Computed values

Ge–Si oxidation reaction between HO2⁻ and the Ge(GeH3)2(OH)–SiH3 molecular cluster model of SiGe in aqueous solution, 3 extra explicit H2O, [etchant] = 1 M, multistep oxidation pathway by PBE0-D3(BJ)/SMD//B3LYP-D4 (remark: this method missed its lab check; no saddle was found, so a constrained structure stands in for it) => Gibbs energy of the second transition state relative to the separated reactants (Ge-Si breaks, 25 °C) 24.7 kJ/mol
wet-etch step in which aqueous F⁻ breaks the Si-Sn bond of the SiGeSn cluster model SiH3-SnH3, 3 additional explicit water molecules, 1 M etchant, associative mechanism by ωB97M-V/SMD//B3LYP-D4 (remark: this method missed its lab check; no saddle was found, so a constrained structure stands in for it) => Gibbs energy of the second transition state relative to the separated reactants (Si-Sn breaks, 25 °C) 36.4 kJ/mol, Gibbs energy of the third transition state relative to the separated reactants (Si-O forms, 25 °C) 30.7 kJ/mol
the aqueous cleavage of the Si-O bond of Si(CH3)-O at a corner of the cage Si4O6, whose other corners bear H (a cluster model of a low-k organosilicate) by HF, 3 further explicit waters, etchant at 1 mol/L, associative path by LC-ωPBE-D3(BJ)/SMD//B3LYP-D4 (remark: this method missed its lab check; in ωB97M-V/SMD it lies below a neighboring minimum, so is no barrier from that side) => Gibbs energy of the second transition state relative to the separated reactants (Si-O breaks and 2 H transfers, 25 °C) 48.5 kJ/mol
water attack facilitated by HF(aq) on the SiN_x model cluster Si(NHSiH3)2(OH)-NHSiH3 with rupture of the Si–N bond, 3 additional explicit water molecules, 1 M etchant, associative mechanism by r²SCAN-D4/SMD//B3LYP-D4 (remark: this method missed its lab check; in ωB97M-V/SMD it lies below a neighboring minimum, so is no barrier from that side) => Gibbs energy of the second transition state relative to the separated reactants (Si-N breaks and H transfer, 25 °C) 37.9 kJ/mol
the aqueous oxidation of the Ge-H bond of GeH(SiH3)F-H (a cluster model of SiGe) by H2O2, 3 further explicit waters, etchant at 1 mol/L, multistep oxidation by ωB97M-V/C-PCM//B3LYP-D4 (remark: this method missed its lab check; probably too high, as this functional overestimates saddles with a long O-O bond) => Gibbs energy of the second transition state relative to the separated reactants (H-O forms, Ge-H breaks and O-O breaks, 25 °C) 141.8 kJ/mol
aqueous reaction of the F⁻ ion with B(OH)F-OSi(OH)3 (a cluster representing borosilicate glass) that breaks the B-O bond, 3 additional explicit water molecules, 1 M etchant, associative mechanism by PBE0-D3(BJ)/SMD//B3LYP-D4 (remark: this method missed its lab check; no saddle was found, so a constrained structure stands in for it) => Gibbs energy of the second transition state relative to the separated reactants (B-O breaks, 25 °C) 60.9 kJ/mol
Ge–Ge oxidation in GeF3–GeH3 (Ge cluster model) by CH3CO3H(aq), 3 extra explicit H2O, [etchant] = 1 M, multistep oxidation pathway by PBE0-D3(BJ)/SMD//B3LYP-D4 (remark: this method missed its lab check; in ωB97M-V/SMD it lies below a neighboring minimum, so is no barrier from that side) => Gibbs energy of the second transition state relative to the separated reactants (H transfer, 25 °C) 22.1 kJ/mol
aqueous cleavage of the Si-Si bond of SiF-Si under the dimer of a nine-atom cage cut from Si(100) and capped with H (a cluster model of silicon) by F⁻, 3 additional explicit water molecules, 1 M etchant, associative mechanism by r²SCAN-D4/SMD//B3LYP-D4 (remark: this method missed its lab check; no saddle was found, so a constrained structure stands in for it) => Gibbs energy of the second transition state relative to the separated reactants (Si-Si breaks, 25 °C) 55.3 kJ/mol, Gibbs energy of the third transition state relative to the separated reactants (Si-O forms, 25 °C) 65.0 kJ/mol
wet chemical oxidation of the Ge-S bond in GeS2 (cluster model GeH2(OH)-SGeH3) by aqueous Br2, 3 extra explicit H2O, [etchant] = 1 M, multistep oxidation pathway by LC-ωPBE-D3(BJ)/SMD//B3LYP-D4 (remark: this method missed its lab check; the vibrations don't confirm a saddle) => Gibbs energy of the second transition state relative to the separated reactants (Ge-O forms and Ge-S breaks, 25 °C) 38.9 kJ/mol
cleavage of the Si–O bond in Si(OSiH3)2(CH3)-OSiH3, a molecular model of low-k organosilicate glass, by aqueous HF, 3 additional explicit water molecules, 1 M etchant, associative mechanism by ωB97M-V/C-PCM//B3LYP-D4 (remark: this method missed its lab check; in ωB97M-V/SMD it lies below a neighboring minimum, so is no barrier from that side) => Gibbs energy of the second transition state relative to the separated reactants (Si-O breaks and H transfer, 25 °C) 70.0 kJ/mol
attack of HF2⁻ in water that breaks the Si-Si bond (SiH2-SiH2) of cyclic SiH2(SiH2)4 (an a-Si cluster model), 3 additional explicit water molecules, 1 M etchant, associative mechanism by r²SCAN-D4/SMD//B3LYP-D4 (remark: this method missed its lab check; no saddle was found, so a constrained structure stands in for it; in ωB97M-V/SMD it lies below a neighboring minimum, so is no barrier from that side) => Gibbs energy of the second transition state relative to the separated reactants (Si-Si breaks, 25 °C) 81.5 kJ/mol
HF-induced Si–C bond rupture in Si(OH)3-C(SiH3)3 (a molecular model of SiC or SiCO) in aqueous media, 3 additional explicit water molecules, 1 M etchant, associative mechanism by ωB97M-V/SMD//B3LYP-D4 (remark: this method missed its lab check; no saddle was found, so a constrained structure stands in for it) => Gibbs energy of the second transition state relative to the separated reactants (Si-C breaks, 25 °C) 108.6 kJ/mol
H3O⁺-assisted cleavage of the Si–O bond by H3PO4 in water for the Si(OSiH3)3-OH cluster model of SiO2, associative route in 1 M pre-associated etchant with 3 extra explicit solvent waters by r²SCAN-D4/SMD//B3LYP-D4 (remark: this method missed its lab check; in ωB97M-V/SMD it lies below a neighboring minimum, so is no barrier from that side) => Gibbs energy of the second transition state relative to the separated reactants (Si-O breaks, 25 °C) 53.2 kJ/mol
water-induced splitting of the B(OH)F-OSi(OH)3 cluster (borosilicate glass model) at its B-O linkage in aqueous medium, pure water, 3 explicit water molecules added, via the associative pathway by LC-ωPBE-D3(BJ)/SMD//B3LYP-D4 (remark: this method missed its lab check; in ωB97M-V/SMD it lies below a neighboring minimum, so is no barrier from that side) => Gibbs energy of the second transition state relative to the separated reactants (H transfer, 25 °C) 0.9 kJ/mol, Gibbs energy of the third transition state relative to the separated reactants (H transfer, 25 °C) 14.0 kJ/mol
cleavage of the Si–N bond of the silicon nitride cluster model Si(NH2)3-N(SiH3)2 by H2SO4 in aqueous solution, associative route in 1 M pre-associated etchant with 3 extra explicit solvent waters by LC-ωPBE-D3(BJ)/SMD//B3LYP-D4 (remark: this method missed its lab check; in ωB97M-V/SMD it lies below a neighboring minimum, so is no barrier from that side) => Gibbs energy of the second transition state relative to the separated reactants (H transfer, 25 °C) -57.8 kJ/mol
neutral B–O bond hydrolysis in B(OH)2–OB(OH)2 (B2O3 cluster model) in water, pure water, 3 explicit water molecules added, via the associative pathway by ωB97M-V/SMD//B3LYP-D4 (remark: this method missed its lab check; in ωB97M-V/SMD it lies below a neighboring minimum, so is no barrier from that side) => Gibbs energy of the second transition state relative to the separated reactants (H transfer, 25 °C) 39.3 kJ/mol, Gibbs energy of the third transition state relative to the separated reactants (H transfer, 25 °C) 47.2 kJ/mol